Calculations on an O atom (neighbours Ga at 1.86 Å (which has 3 O), Ga at 1.92 Å (4 O), In at 2.19 Å (5 O); H at 2.24 Å; 1.88 Å from the defect) at an O vacancy holding one H (charge 0; as H on metal; the missing O was bonded to 3 Ga; nearest metals Ga at 1.9 Å, Ga at 1.9 Å, Ga at 2.5 Å, Ga at 3.3 Å and Ga at 3.3 Å) in amorphous In-Ga-Zn oxide (In:Ga:Zn = 1:3:2) with LAK on r2SCAN geometries (remark: a learned potential made the glass; this form is never the stable one in HSE06) yield a s-projected atomic spin population (PAW sphere) of 0.008 electrons and a spin-up minus spin-down p occupancy of the atom's PAW sphere of 0.061 electrons.
Calculations on a Zn atom (neighbours O at 1.91, 1.97, 1.97 and 2.02 Å; nearest metal Zn at 2.74 Å; 4.38 Å from the defect) at an O vacancy (charge +1; the missing O was bonded to 2 Ga and 1 Zn; nearest metals Ga at 1.7 Å, Ga at 1.7 Å, Zn at 2.2 Å, Zn at 2.7 Å and Zn at 3.6 Å) in amorphous Ga-Zn-O with Ga:Zn = 1:2 with LAK on r2SCAN geometries (remark: a learned potential made the glass; this form is never the stable one in HSE06) yield a s-projected atomic spin population (PAW sphere) of 0.001 electrons, a spin-up minus spin-down p occupancy of the atom's PAW sphere of 0.002 electrons and a d component of the site-projected spin magnetisation (PAW sphere) of 0.003 electrons.